compound  case  functional  remark  adsorption energy of the intact molecule, negative when bound [eV]
methylated amorphous SiO2 as a model for SiOCH, with 2.8 Si–CH3 nm⁻² and 1.4 OH nm⁻²  (ethylcyclopentadienyl)(pyrrolyl)ruthenium adsorbed on a full inhibitor layer of acetic acid (bound by AcOH + OH* → C2H3O2* + H2O; 0.7 per nm²), 1.45 nm² surface unit cell  r²SCAN+rVV10  not checked against measurements; one patch of a glass that a learned potential made; the slab may have a lower form  -0.65
Ru (0001), bare  TiCl4 adsorbed, 1.01 nm² surface unit cell  r²SCAN+rVV10  -  -3.53
a-Si3N4 surface bearing 4.3 NH2 groups and 4.3 NH groups per nm²  methoxo(methyl)bis(methylcyclopentadienyl)hafnium adsorbed on a full inhibitor layer of acetic acid (bound by AcOH + NH2* → C2H3O2* + NH3; 4.3 per nm²), less one molecule per cell,, 1.16 nm² surface unit cell  ωB97M-V//r²SCAN+rVV10  not checked against measurements; one patch of a glass that a learned potential made; the slab has a lower form  -1.22
bare W(110)  HfCl4 adsorbed on a full inhibitor layer of bis(dimethylamino)dimethylsilane (bound by SiMe2(NMe2)2 → SiC4H12N* + C2H6N*; 1.3 per nm²), 1.48 nm² cell  r²SCAN+rVV10  not checked against measurements; it binds more strongly between the inhibitors  -0.44